First-principles data

With r2SCAN meta-GGA, we obtain for Na2Mg2Si5O13 [C2/m] an ε∞ (r2SCAN) of 2.50. With r2SCAN meta-GGA, we obtain for monoclinic Hg₂ZnTe₃ [Cc, no. 9] an ε∞ (r2SCAN) of 12.81. With r2SCAN meta-GGA, we obtain for tetragonal PaCl₄F [I4/m, no. 87] an ε∞ (r2SCAN) of 3.04. Calculations on Ti2SnO6 [P-31m] with r2SCAN meta-GGA yield an ε∞ (r2SCAN) of 5.65. Calculations on orthorhombic ordered Bi₂Se₁.₅S₁.₅ [Pmc2₁, no. 26] with r2SCAN meta-GGA yield an ε∞ (r2SCAN) of 13.60. With r2SCAN meta-GGA, we obtain for rhombohedral Sr₃Ga₂O₆ [R3̄, no. 148] an ε∞ (r2SCAN) of 3.21. Calculations on orthorhombic Ca₃AlSb₃ [Pnma, no. 62] with r2SCAN meta-GGA yield an ε∞ (r2SCAN) of 10.18. With r2SCAN meta-GGA, we obtain for monoclinic PaTaO₅ [C2/c, no. 15] an ε∞ (r2SCAN) of 4.97.